DFT results

## trigonal TiMo2SiC4 [P3m1], neutral O_i center, pure-element reservoirs, 32-atom supercell
DFT (r2SCAN) results
formation energy: -1.50 eV

## trigonal ordered Mg0.5Cd0.5S0.75Se0.25 [P3m1], Hg_Cd center (next to 1 S and 3 Se), 1 of 8 replaced
DFT (LDA) results
substitution energy: 0.80 eV